Simulation summary

compound, space group, system, functional, bulk elastic modulus [GPa]
Gd2PtSb2, P63mc, -, DFT-r2SCAN, 81
AgPbI3, No. 148, -, r²SCAN+rVV10, 28
BaPt3Al4, No. 123, -, DFT-r2SCAN, 75
Cs2HgSnPo4, No. 121, -, r²SCAN+rVV10, 17
CsLuSnS4, No. 4, -, r²SCAN+rVV10, 27
ordered W0.5Mo0.5Ni3, No. 123, -, DFT-r2SCAN, 264
Tl2PbCr2O8, No. 166, -, r²SCAN+rVV10, 49
V3Re5B4, Amm2, -, DFT-r2SCAN, 349
Ca3Al4B12, No. 139, -, DFT-r2SCAN, 115
MnGe2, No. 140, -, DFT-r2SCAN, 88
Ni3Pt3GeSi2, No. 189, ISPIN = 1, DFT-r2SCAN, 219
ordered AuIn0.5Ga0.5, No. 194, -, DFT-r2SCAN, 83
Tl2PtS3, No. 11, -, DFT-r2SCAN, 29
LuCoSi, No. 129, -, DFT-r2SCAN, 115
FeB-type TiB, -, -, DFT-PBE, 207
K2Hg3Ge2Te8, No. 5, -, r²SCAN+rVV10, 17
PdCr2O6, No. 136, -, DFT-PBE, 227
TlYTe2, No. 164, -, r²SCAN+rVV10, 36
CsSiON, Pca21, -, DFT-r2SCAN, 34
Y2CuGeBi, No. 194, -, DFT-r2SCAN, 78
BaAl2O4, No. 44, -, DFT-r2SCAN, 87
Ni2GaSi3, No. 115, -, DFT-r2SCAN, 163
Tl2Hg3Se4, No. 62, -, r²SCAN+rVV10, 29
Rb2CrBr2Cl2, No. 64, -, r²SCAN+U, 18